DFT-PBEsol gives orthorhombic PtNiCu$_{2}$Al$_{4}$ in Pmmm a longest distance from Al to its first shell of neighbours of 3.078 Å.
GFN1-xTB (tight binding) predicts that trigonal MoSeS in P$\bar{3}$m1 (+0.8% biaxial strain in the (0001) plane) (remark: doubtful: it relaxed to a cell whose proportions differ from the given one's by over 8%) has a volume of 19.3 Å³/atom.